Computed values

formula, symmetry, system, functional, remark, result
CuAsTe, No. 62, (100)-oriented surface, "PET-MAD, on structures that it relaxed and DFT didn't", "on (100), next to Cu and Te", "energy barrier for dissociating gaseous H₂ on the surface from a machine learning force field (MLFF), with structures optimised by the same model 1.35 eV; energy barrier for H₂(ads) dissociation from a machine learning force field (MLFF), with structures optimised by the same model 1.41 eV; E_TS for H₂ dissociation (relaxed and evaluated with an ML potential) 1.35 eV; co-adsorption energy of neighbouring H₂ fragments from a machine-learning interatomic potential at its own optimised geometries 1.32 eV"
Li₁₂Ag₁₂Cu₁₀Se₃I₃₂, No. 3, (001)-oriented surface, "PET-MAD, on structures that it relaxed and DFT didn't", "on the second side of (001), next to Ag and I", "energy barrier for dissociating gaseous H₂ on the surface from a machine learning force field (MLFF), with structures optimised by the same model 1.71 eV; E_TS for H₂ dissociation (relaxed and evaluated with an ML potential) 1.71 eV; co-adsorption energy of neighbouring H₂ fragments from a machine-learning interatomic potential at its own optimised geometries 1.49 eV"
spinel MgV₂O₄, -, (311)-oriented surface, "PET-MAD, on structures that it relaxed and DFT didn't", on (311), "energy barrier for dissociating gaseous H₂ on the surface from a machine learning force field (MLFF), with structures optimised by the same model 0.00 eV"
zinc nickel sulfide Zn₄NiS₅, No. 82, (210)-oriented surface, "PET-MAD, on structures that it relaxed and DFT didn't", "on (210), next to Ni", "energy barrier for dissociating gaseous H₂ on the surface from a machine learning force field (MLFF), with structures optimised by the same model 0.76 eV; E_TS for H₂ dissociation (relaxed and evaluated with an ML potential) 0.76 eV; co-adsorption energy of neighbouring H₂ fragments from a machine-learning interatomic potential at its own optimised geometries 0.68 eV"
Ni3GeSi5, P3m1, (0001) surface, "PET-MAD, on structures that it relaxed and DFT didn't", "on the Si side of (0001), next to Si", "energy barrier for dissociating gaseous H₂ on the surface from a machine learning force field (MLFF), with structures optimised by the same model 0.83 eV; E_TS for H₂ dissociation (relaxed and evaluated with an ML potential) 0.83 eV; co-adsorption energy of neighbouring H₂ fragments from a machine-learning interatomic potential at its own optimised geometries -0.81 eV"
nickel diantimonide, No. 58, (101)-oriented surface, "PET-MAD, on structures that it relaxed and DFT didn't", "on (101), nearest to Ni", "energy barrier for dissociating gaseous H₂ on the surface from a machine learning force field (MLFF), with structures optimised by the same model 0.49 eV; E_TS for H₂ dissociation (relaxed and evaluated with an ML potential) 0.49 eV; co-adsorption energy of neighbouring H₂ fragments from a machine-learning interatomic potential at its own optimised geometries 0.48 eV"
rubidium chromium oxide RbCr₃O₅, No. 11, (001)-oriented surface, "PET-MAD, on structures that it relaxed and DFT didn't", "on (001), next to Cr", "energy barrier for dissociating gaseous H₂ on the surface from a machine learning force field (MLFF), with structures optimised by the same model 1.67 eV; energy barrier for H₂(ads) dissociation from a machine learning force field (MLFF), with structures optimised by the same model 1.77 eV; E_TS for H₂ dissociation (relaxed and evaluated with an ML potential) 1.67 eV; co-adsorption energy of neighbouring H₂ fragments from a machine-learning interatomic potential at its own optimised geometries 0.67 eV"
barium manganese oxide Ba₂MnO₃, No. 15, (101̄)-oriented surface, "PET-MAD, on structures that it relaxed and DFT didn't", "on (10−1), with the saddle 0.52 eV below the gas", "energy barrier for dissociating gaseous H₂ on the surface from a machine learning force field (MLFF), with structures optimised by the same model 0.00 eV"
HgZn34PtTe36, Cm, (010) surface, "PET-MAD, on structures that it relaxed and DFT didn't", "on the HgZn4PtTe6 side of (010), nearest to Pt", "energy barrier for dissociating gaseous H₂ on the surface from a machine learning force field (MLFF), with structures optimised by the same model 0.28 eV; energy barrier for H₂(ads) dissociation from a machine learning force field (MLFF), with structures optimised by the same model 0.34 eV; E_TS for H₂ dissociation (relaxed and evaluated with an ML potential) 0.28 eV"
Ca-Mg-Rh compound Ca₂MgRh₂, No. 71, (001)-oriented surface, "PET-MAD, on structures that it relaxed and DFT didn't", "on (001), next to Ca and Rh", "energy barrier for dissociating gaseous H₂ on the surface from a machine learning force field (MLFF), with structures optimised by the same model 0.11 eV; E_TS for H₂ dissociation (relaxed and evaluated with an ML potential) 0.11 eV; co-adsorption energy of neighbouring H₂ fragments from a machine-learning interatomic potential at its own optimised geometries -1.13 eV"